First-principles data

* monoclinic HfO2 (P21/c), Co on Hf's site, net spin 4 μB at charge -1 and 3 μB at charge -2: DFT (r2SCAN) (remark: such barriers missed their lab check, and real ones can be far lower) Marcus capture barrier (electron capture at charge -1) 1.16 eV
* amorphous InGaZnO4 quenched at 3 K/ps, Ga atom (bonded to 5 O; to 4 O without the defect; 3.67 Å from the defect) at an O vacancy (charge 0; the missing O was bonded to 2 In and 1 Zn; nearest metals In at 1.8 Å, In at 1.9 Å, Zn at 2.0 Å, Ga at 3.0 Å and Zn at 3.4 Å): DFT (r2SCAN) (remark: not checked against measurements; a learned potential made the glass; with the core hole its sign may differ) initial-state Ga 1s binding-energy shift (relative to its element's mean in the defect-free film) -0.28 eV, initial-state Ga 1s binding-energy shift (relative to the same atom without the defect) -0.12 eV
* perovskite compound SrHfO3, (111) film biaxially strained by -2%, P21/c structure, pseudo-cubic cell with a ≤ b ≤ c, single domain, clamped at constant strain, 0 K: r²SCAN+rVV10 with PBEsol's Born charges and ε∞ (remark: not checked against measurements) permittivity between fields of ±1 MV/cm (normal to the film) 27.7, polarization induced by 1 MV/cm (normal to the film) 2.36 μC/cm², energy density stored at 1 MV/cm (normal to the film) 1.19 J/cm³
* Ru(0001), with a quarter layer of O in hcp hollows (2×2), I atom (bonded to 3 Ru of the surface) of reacted HI (split into I (on Ru) and H (on Ru)), coverage 0.99 per nm²: RPBE ΔSCF on r²SCAN+rVV10 geometries (remark: its lab check passed, but had no case like this; other products may be lower) core-level I 3d5/2 binding energy (from the Fermi level, calibrated to one measured line) 619.78 eV
* free pair of neutral iodine and iridium atoms, classical trajectories on the repulsive branch of the lowest potential curve found, at the stated c.m. energy: scalar-relativistic MP2 (remark: not checked against measurements) momentum-transfer cross section (at 100 eV) 5.73 Å², momentum-transfer cross section (at 300 eV) 3.83 Å², momentum-transfer cross section (at 1000 eV) 2.22 Å², momentum-transfer cross section (at 3000 eV) 1.25 Å²
* amorphous SiO2 with 4.1 OH per nm², reaction Si(nBu)(OH)3 → C4H11O3Si* + H* (by O-H scission, opening one of the surface's Si-O bonds; Si(nBu)(OH)3 = butyltrihydroxysilane), 1.45 nm² cell: ωB97M-V//r²SCAN+rVV10 (remark: not checked against measurements; one patch of a glass that a learned potential made; the slab has a lower form) reaction energy (from the separated reactants to the adsorbed products, with the surface annealed) -1.77 eV
* reaction Hdmap* → dmap* + H* on Al-terminated θ-CuAl2(001), Hdmap: 1-dimethylamino-2-propanol, dmap: 1-dimethylamino-2-propoxide: optB88-vdW//rev-vdW-DF2 (remark: the same calculation in rev-vdW-DF2 missed its lab check) activation barrier from the adsorbed reactant 0.22 eV, energy of the transition state relative to the gas-phase reactant -1.12 eV
* SiH3I(ads) → SiH3(ads) + I(ads) on the Mo(321) surface: harmonic transition-state theory on rev-vdW-DF2 (remark: this method missed its lab check on barriers; it probably has a faster way to split; no saddle, as the path falls straight to the products; a reactant or product has no intact minimum) log10 of the backward rate constant in s⁻¹ (300 °C, per site at unit coverages) -7.0
* a free-standing (101) film of 3 cation layers cut from rutile (P42/mnm) TiO2, bare: r²SCAN+rVV10 (remark: not checked against measurements) mean bond length of O bound to 2 cations (at the surface) 1.85 Å, mean Bader charge of O bound to 2 cations (at the surface) -1.10 e, mean bond length of O bound to 3 cations (at the surface) 2.02 Å, mean Bader charge of O bound to 3 cations (at the surface) -1.22 e
* gaseous [VI4]2: PBE0-D3(BJ) (remark: a ground state's spin is unsure) V-I distance (centre to ligand) 2.487 Å, intrinsic atomic orbital charge on the central V 0.82 e, Bader charge on the central V 1.45 e, distance between the two central atoms 5.312 Å
* 4H-SiC (P63mc), Ta on Si's site, 4H polytype, charge +1, on the Si site with 4 C at 1.88 to 1.89 Å: DFT (r2SCAN) (remark: such values missed their lab check) initial-state C 1s binding-energy shift from the perfect crystal (mean over 3 atoms 2.0 Å from the defect's centre, the lower in value of 2 sorts there) 0.44 eV, initial-state C 1s binding-energy shift from the perfect crystal (one atom 2.0 Å from the defect's centre, the higher in value of 2 sorts there) 0.49 eV, initial-state C 1s binding-energy shift from the perfect crystal (one atom 3.1 Å from the defect's centre) 0.68 eV
* the aqueous cleavage of the Si-H bond of SiH(GeH3)F-H (a cluster model of SiGe) by OH⁻, 3 further explicit waters, etchant at 1 mol/L, associative path: ωB97M-V/SMD//B3LYP-D4 (remark: this method missed its lab check; no saddle was found, so a constrained structure stands in for it) Gibbs energy of the second transition state relative to the separated reactants (Si-H breaks, 25 °C) 29.0 kJ/mol